Crystal  System  Theory  Remark  Optical mass for E ∥ a in the rigid-band model of the undoped crystal at matched electron density [m₀]  b-axis optical mass m*_opt (undoped host, rigid bands, same electron concentration) [m₀]  Conductivity effective mass along c (pristine host, rigid-band model, same electron density) [m₀]
MgZnO2:Nb (Pmc2₁, No. 26) with Nb substituting for 3.12% of the Zn (6.6×10²⁰ cm⁻³)  ordered alloy, periodic array of neutral dopants, at the undoped r2SCAN lattice, no spin-orbit coupling  TASK on r2SCAN geometries  the same calculation in HSE06 missed its lab check  0.446  0.473  0.458